Crystal & Space group & System & Theory & Remark & Result \\
\hline
TiO$_2$ (rutile, P4₂/mnm, clean (110) surface) & - & top Ti atom (originally bonded to 5 O) carrying 2 acnac (the surface has 2 H on its O atoms; acnac = 4-iminopent-2-en-2-olate), periodic surface cell, 1.15 nm² in area & r²SCAN+rVV10 & a state may be metastable; crowded by its periodic images; sensitive to the slab's thickness & Bader charge q of the titanium atom 2.32 e; total Bader charge of the ligands -0.98 e; outward movement of the Ti atom 2.82 Å; bond length from the Ti atom to its nearest bonded surface atom 1.90 Å; number of unbroken bonds between the Ti atom and the surface 2 \\
Ge$_4$Se$_3$S & P-1, triclinic & $\mathrm{Ti_{Ge}}$ center, chemically ordered alloy, 2i lattice site, coordination shell of 1 S and 2 Se with mean radius 2.53 Å & r²SCAN+rVV10 & - & Q$_{Bader}$(Ti), q = +1 1.57 e; Q$_{Bader}$(Ti), q = 0 1.39 e; Q$_{Bader}$(Ti), q = -1 1.29 e \\